Calculations on a rearranged form of amorphous SiO2 with free OH, after adsorbing 4.1 HF per nm² (1.45 nm² cell) with r2SCAN+rVV10 (remark: a rebuilt layer, which a real surface needn't reach; one patch of a glass that a learned potential made) yield a shift of the vacuum level from the unmodified surface (against the potential deep in the slab) of -0.21 eV.